Computed values

DD-PBE0 on HSE06 geometries gives indium at a substitutional site complexed with indium at a substitutional site in diamond cubic Si in Fd-3m (charge -1, spin 1/2, about D3d symmetry, nucleus: Si with 4 Si at 2.34 to 2.36 Å, 5.83 Å from the atom with the most spin, mean of 6 alike) (remark: the isotropic part lacks core polarization) an isotropic ²⁹Si hyperfine coupling a of -13.1 MHz and an axial ²⁹Si hyperfine coupling b (A∥ = a + 2b) of -1.79 MHz.